{"formula": "Mg(NO3)2", "sg": "Pa-3, No. 205", "xc": "r2SCAN+rVV10", "magnetization M [μ_B/atom]": 0.00}